Computed values

r²SCAN+SOC gives the Al<sub>In</sub> defect (site 1 of 2) in intermetallic Ag<sub>2</sub>In in No. 189 (1 out of 9) (remark: doubtful: the k-mesh, or the interpolation on it, may be too coarse) a N(E) within ~0.4 eV of E<sub>F</sub> of 0.284 states/eV per atom.